Simulation summary

monoclinic (P21/c) ZrO2 with Sc on 6.25% of the cation sites and compensating vacancies on 1.56% of the O sites, clamped to the polar phase's (001) plane at +1% biaxial strain, in its own lowest orientation, one quasi-random Zr30Sc2O63 cell | r2SCAN+rVV10 | mean Bader charge of Sc 2.11 e | mean Bader charge of Zr 2.68 e | mean Bader charge of O -1.34 e
Sc-doped m-HfO2 (P21/c), 6.25 cat% Sc, with 1.56% compensating O vacancies, in-plane cell vectors of the polar phase's (111) plane scaled by -1% biaxial strain, own orientation of lowest energy, one special quasi-random Hf30Sc2O63 cell | r2SCAN+rVV10 (remark: the monoclinic phase is strongly distorted) | mean Bader charge of Sc 2.11 e | mean Bader charge of Hf 2.73 e | mean Bader charge of O -1.36 e